Simulation summary

When Ba24Zr3TcO31F (P4mm) is calculated with r2SCAN meta-GGA, the calculated density is 5.54 g/cm3 and the E_coh is 5.57 eV atom⁻¹.
As measured, Ge (Fd-3m) has a cohesive energy of 377 kJ/mol (atomisation enthalpy). As measured, Ge (diamond, Fd-3m) has a density of 5.327 g/cm³ (298 K). When β-tin Ge (I41/amd) is calculated with r2SCAN meta-GGA, the calculated density is 6.46 g/cm3, the E_coh is 3.52 eV atom⁻¹ and the density of states at the Fermi level is 0.356 per eV per atom.